harmonic transition-state theory on optB88-vdW//rev-vdW-DF2 predicts that the NH(a) → H(a) + N(a) dissociation step on the Rh(100) facet (remark: the same calculation in rev-vdW-DF2 missed its lab check on barriers) has a 200 °C forward rate constant, log10(k/s⁻¹) of -0.1, a 300 °C forward rate constant, log10(k/s⁻¹) of 2.3, a 400 °C forward rate constant, log10(k/s⁻¹) of 4.0 and a log10 of the reverse reaction rate per site in s⁻¹ at unit coverages and 300 °C of 2.7. harmonic transition-state theory on optB88-vdW//rev-vdW-DF2 predicts that *CHC(O)CC(O)O → *CHC(O)CCO + *O over Ir(100) (remark: the same calculation in rev-vdW-DF2 missed its lab check on barriers) has a 200 °C forward rate constant, log10(k/s⁻¹) of 7.0, a 300 °C forward rate constant, log10(k/s⁻¹) of 8.1, a 400 °C forward rate constant, log10(k/s⁻¹) of 8.8 and a log10 of the reverse reaction rate per site in s⁻¹ at unit coverages and 300 °C of 10.3. harmonic transition-state theory on rev-vdW-DF2 gives (CH3)3CNH2* → (CH3)3CNH* + H* on Mo(110) already carrying 10.7 × 10¹⁴ O adatoms/cm² (supercell area of 1.12 nm²) (remark: this method missed its lab check on clean surfaces' barriers; the layer has a lower arrangement that the search missed; the barrier may be too high, as the path starts above the reactants' lowest state; the layer rearranges into a higher form than its reference, and a lower one may exist; may be too fast, as any rise to the separated fragments isn't counted) a 200 °C forward rate constant, log10(k/s⁻¹) of 0.3, a 300 °C forward rate constant, log10(k/s⁻¹) of 2.5 and a 400 °C forward rate constant, log10(k/s⁻¹) of 4.1.